{"compound": "GaBAs2", "space_group": "P-4m2", "system": "at 6 GPa", "method": "PBEsol", "remark": "without LO-TO splitting", "highest phonon wavenumber at q = 0 (without LO–TO splitting) [cm-1]": 639}
{"compound": "AlAsHNa", "space_group": "P6_3mc, hexagonal", "system": "under 9 GPa pressure", "method": "PET-MAD-S 1.6 (machine-learned potential)", "remark": "without LO-TO splitting", "highest phonon wavenumber at q = 0 (without LO–TO splitting) [cm-1]": 1807}
{"compound": "HfCu4Al", "space_group": "F-43m", "method": "MACE-MPA-0 (machine-learned potential)", "remark": "without LO-TO splitting", "highest phonon wavenumber at q = 0 (without LO–TO splitting) [cm-1]": 319}
{"compound": "AgGaSe4Zn2", "space_group": "I-42m, tetragonal", "system": "under uniaxial strain of -1.2% in the [110] direction", "method": "PET-OMat-S+D3(BJ) (machine-learned potential)", "remark": "without LO-TO splitting", "highest phonon wavenumber at q = 0 (without LO–TO splitting) [cm-1]": 250}